Calculated properties

According to transition-state theory on optB88-vdW//r²SCAN+rVV10 (no better than guessing on published processes), the initial uptake of (tert-butyl)phosphine with no inhibitor on bare Si(100), with buckled dimers (p(2×2)) versus amorphous Al2O3 with 7.2 OH per nm² (precursor at 10 Pa) (remark: r2SCAN+rVV10 missed its lab check on sticking probabilities; first steps on ideal surfaces, not a film's selectivity; one patch of a glass that a learned potential made; the limits are for a further step that takes 1 s or no time; the slab has a lower form; this approach missed its lab check on selectivity; uptake on Al2O3 may be too low; uptake on bare Si may be too low) has a lower limit of log10 of the uptake rate on bare Si over that on Al2O3 (400 °C) of 7.8, a lower limit of log10 of the uptake rate on bare Si over that on Al2O3 (500 °C) of 5.9, a lower limit of log10 of the uptake rate on bare Si over that on Al2O3 (600 °C) of 5.2, a upper limit of log10 of the uptake rate on bare Si over that on Al2O3 (400 °C) of 16.5, a upper limit of log10 of the uptake rate on bare Si over that on Al2O3 (500 °C) of 15.0 and a upper limit of log10 of the uptake rate on bare Si over that on Al2O3 (600 °C) of 13.9. According to r²SCAN+rVV10, Ca-doped polar orthorhombic (Pca2_1) HfO₂ with Ca on 3.12% of cation sites, compensating vacancies on 1.56% and uncompensated vacancies on 1.56% of the O sites (zero pressure, single Hf₃₁CaO₆₂ SQS realization, uniform (no nucleation or domain walls) switching through the tetragonal phase) (remark: not checked against measurements) has a switching barrier of 73.2 meV per formula unit, an energy of the reversed state relative to the start, with the dopants left in place of 26.2 meV per formula unit and a spontaneous polarization (half the charge switched along c) of 49.6 μC/cm². At the rev-vdW-DF2//r²SCAN+rVV10 level, [AlMe2Cl]2 adsorbed on α-cristobalite SiO2(101) with 4.9 single silanols per nm² (molecularly adsorbed at 0.61 per nm²) (remark: the same calculation in r2SCAN+rVV10 missed its lab check; partly dissociated, with a bond stretched by over 18%) shows an adsorption energy (negative if bound) of -0.79 eV. According to scalar-relativistic r²SCAN, a two-atom system of uncharged O and Fe in free space (lowest state found, E(AB) − E(A) − E(B)) (remark: not checked against measurements) has an interaction energy (0.9 Å apart) of 34.65 eV, an interaction energy (1 Å apart) of 18.51 eV, an interaction energy (1.1 Å apart) of 8.501 eV, an interaction energy (1.2 Å apart) of 1.860 eV, an interaction energy (1.3 Å apart) of -1.979 eV and an interaction energy (1.4 Å apart) of -3.988 eV. According to HSE06 on r²SCAN geometries, a Ga atom (bonded to 4 O; to 5 O without the defect; 3.39 Å from the defect) at interstitial H (charge -1; as H on metal; nearest metals Zn at 1.6 Å, In at 2.1 Å, Ga at 2.7 Å, Zn at 2.8 Å and In at 3.2 Å) in amorphous 2:1:1 indium-gallium-zinc oxide (remark: such values missed their lab check; a learned potential made the glass; usually not the lowest form at this charge) has a quadrupole coupling C_Q of ⁷¹Ga of 23.5 MHz. At the GGA-PBEsol level, full-Heusler Ga₂IrLi (remark: not checked against measurements) shows a product ρλ of resistivity and mean free path (constant mean free path) of 8.07 ×10⁻¹⁶ Ω m². According to r2SCAN meta-GGA, an In atom (bonded to 5 O; 2.59 Å from the defect) at interstitial H (charge -1; as a hydroxyl; nearest metals In at 2.6 Å, In at 2.6 Å, Zn at 2.7 Å, In at 2.7 Å and In at 2.9 Å) in a-InZnO (In:Zn = 1:1) (remark: such values missed their lab check, which had only other elements; a learned potential made the glass; it may ionize in a larger cell; metals trap two of the electrons, and in HSE06 such forms are almost never as stable as charge +1) has a quadrupole coupling C_Q of ¹¹⁵In of -296 MHz and a field-gradient asymmetry η of 0.51. According to optB88-vdW//rev-vdW-DF2, the reaction CH3N(CH3)CHC(CH2)O* + O* → CH3N(CH2)CHC(CH2)O* + OH* on Cu(111) (remark: not checked against measurements) has a reaction energy (each species adsorbed separately) of -0.07 eV. At the LC-ωPBE-D3(BJ)/SMD//B3LYP-D4 level, aqueous H₂O₂ oxidation of the Ge–H bond in the SiGe model cluster GeH(SiH₃)F–H (3 extra explicit H2O, [etchant] = 1 M, multistep oxidation pathway) (remark: this method missed its lab check) shows a Gibbs energy of the reactant complex relative to the separated reactants (25 °C) of 26.1 kJ/mol, a Gibbs energy of the intermediate relative to the separated reactants (adduct, 25 °C) of 65.0 kJ/mol, a Gibbs energy of the second transition state relative to the separated reactants (H-O forms, Ge-H breaks and O-O breaks, 25 °C) of 161.4 kJ/mol and a Gibbs energy of the product complex relative to the separated reactants (25 °C) of -358.8 kJ/mol. At the ωB97M-V/SMD//B3LYP-D4 level, HF-induced Si–O scission of Si(NH₂)₂(OH)-OSiH₃ (SiON cluster model) in water (3 additional explicit water molecules, 1 M etchant, associative mechanism) (remark: this method missed its lab check) shows a Gibbs energy of the reactant complex relative to the separated reactants (25 °C) of -1.1 kJ/mol, a Gibbs energy of the first transition state relative to the separated reactants (Si-O forms, 25 °C) of 25.8 kJ/mol, a Gibbs energy of the first intermediate relative to the separated reactants (adduct, 25 °C) of 0.2 kJ/mol, a Gibbs energy of the second transition state relative to the separated reactants (2 H transfers, 25 °C) of 14.4 kJ/mol, a Gibbs energy of the second intermediate relative to the separated reactants (adduct, 25 °C) of -3.4 kJ/mol and a Gibbs energy of the third transition state relative to the separated reactants (3 H transfers, 25 °C) of 13.9 kJ/mol. At the LAK on r²SCAN geometries level, an O atom (bonded to 2 Ga and 1 Zn; 2.84 Å from the defect) at an O vacancy holding one H (charge -1; as H on metal; the missing O was bonded to 2 In and 1 Ga; nearest metals Ga at 1.8 Å, In at 2.2 Å, In at 2.5 Å, Ga at 3.2 Å and In at 3.5 Å) in InGaZnO₄ in a low-density amorphous state at 5.24 g/cm³ (remark: such values missed their lab check; a learned potential made the glass; metals trap two of the electrons, and in HSE06 such forms are almost never as stable as charge +1; includes a lasting rearrangement of the glass) shows a quadrupole coupling C_Q of ¹⁷O of 4.93 MHz. At the r²SCAN with HSE06 band edges level, Co replacing Pb in tetragonal O₃PbTi (remark: a further charge may be stable; this method missed its lab check) shows a highest stable charge of 1 e and a lowest stable charge of -1 e.